Simulation summary

When Ir4Pt4BeSi3 (space group P-43m) is calculated with r2SCAN meta-GGA, the net moment is 0.00 μB per atom. When half-Heusler ZrNiGe (space group F-43m) is calculated with r2SCAN+rVV10, the net moment is 0.00 μB per atom. When Ba2Sn (space group P63/mmc) is calculated with HSE06 hybrid DFT, the net moment is 0.00 μB per atom. When TiW6Re3 (space group P4/mmm) is calculated with DFT (PBEsol), the net moment is 0.00 μB per atom. We ran r2SCAN+rVV10 on Pr2OCl3 (space group C2/m) (remark: 4f moments left out) and found that its net moment is 0.00 μB per atom. We ran r2SCAN meta-GGA on NaTa3Ir3CuSnGeSb2 (space group R3m) and found that its net moment is 0.00 μB per atom. We ran rev-vdW-DF2 on Nb2CSb (space group R3m) and found that its net moment is 0.00 μB per atom. When FeNi2Cu (space group P4/mmm) is calculated with r2SCAN meta-GGA, the net moment is 1.14 μB per atom. When Zn2GeS4 (space group I-4) is calculated with r2SCAN meta-GGA, the net moment is 0.00 μB per atom. When norbergite-type Al3BO6 is calculated with r2SCAN meta-GGA, the net moment is 0.00 μB per atom. When MgZn3S4 (space group P-43m) is calculated with r2SCAN meta-GGA, the net moment is 0.00 μB per atom. When CaLaIn6 (space group Fm-3m) is calculated with r2SCAN meta-GGA, the net moment is 0.00 μB per atom. When TiRhPt6BeSi (space group Imm2) is calculated with r2SCAN meta-GGA, the net moment is 0.00 μB per atom. When Mn4Al5Si3 (space group P4mm) is calculated with r2SCAN+rVV10 (remark: the magnetic order is undecided), the net moment is 0.19 μB per atom. When SiSe2 (silicon diselenide) (space group Ibam) is calculated with HSE06+D3, the net moment is 0.00 μB per atom. When Mg5Cd2Ga (space group I4/mcm) is calculated with r2SCAN meta-GGA, the net moment is 0.00 μB per atom.